1. ScRhPt2 [#123], W substitutional on Sc, 1 out of 8: r2SCAN a 3.914 angstrom, lattice parameter c 3.995 angstrom, average bond length at the dopant site (12 nearest neighbors) 2.736 angstrom, ΔV/V (per-atom volumes) -0.616 %
2. Ba3Ti2MoO9 [P-3m1]: r2SCAN a 5.670 angstrom, lattice parameter c 6.949 angstrom
3. Ta3Cr5N4 [#99]: r2SCAN (remark: doubtful) a 2.997 angstrom, lattice parameter c 14.64 angstrom
4. ZrTiTe3 [#2], Se substitutional on Te (4-fold site), 1 out of 18: r2SCAN a 3.951 angstrom, length of lattice vector b 7.165 angstrom, lattice parameter c 9.899 angstrom, average bond length at the dopant site (4 nearest neighbors) 2.699 angstrom, ΔV/V (per-atom volumes) -0.935 %